DFT results

## monoclinic Ga2O3, Pt-for-Ga substitution (Pt_Ga), charge 0, spin 1/2, on the Ga site with 6 O at a mean 2.00 Å, about C1 symmetry, nucleus: Pt with 6 O at 2.01 to 2.29 Å, part of the defect and with the most spin
DD-PBE0 on HSE06 geometries results
remark: transition-metal guests' couplings missed their lab check; much of the isotropic part may be the PAW potential's error; the orbital term is left out, and may be large
isotropic hfcc for ¹⁹⁵Pt: 39.0 MHz

## 3C-CSi, Pt-for-Si substitution (Pt_Si), 3C polytype, charge +1, spin 1/2, about C1 symmetry, nucleus: Pt with 4 C at 2.01 to 2.03 Å, part of the defect and with the most spin
DFT-HSE06 results
remark: transition-metal guests' couplings missed their lab check; much of the isotropic part may be the PAW potential's error; the orbital term is left out, and may be large
isotropic hfcc for ¹⁹⁵Pt: -575 MHz

## C (Fd-3m), Pt on C's site, charge +1, spin 1/2, about C3v symmetry, nucleus: Pt with 7 C at 1.86 to 2.52 Å, part of the defect, 1.86 Å from the atom with the most spin
DD-PBE0 on HSE06 geometries results
remark: transition-metal guests' couplings missed their lab check; much of the isotropic part may be the PAW potential's error; the orbital term is left out, and may be large
isotropic hfcc for ¹⁹⁵Pt: -98.0 MHz